According to r²SCAN, ErAl2Ge2 [P-3m1] has a number of electrons in occupied 4p states per Ge atom of 3.2 and a band center ε_4p − E_F of occupied Ge states of -3.80 eV.